Computed values

We ran r2SCAN on In₂Ga₆AsPSb₆ (space group No. 44) and found that its energy of mixing from InGa3PSb3 and InGa3AsSb3 in the Amm2 structure is 0.353 meV/atom.